First-principles data

1. Al₃AuTa₂ (P6₃/mmc), (20-21) surface plane: r2SCAN meta-GGA surface energy per unit area 2.0 J/m²
2. K₂MoS₄ (potassium tetrathiomolybdate(VI)) (Pnma), (001) surface plane: r²SCAN+rVV10 surface energy per unit area 0.2 J/m²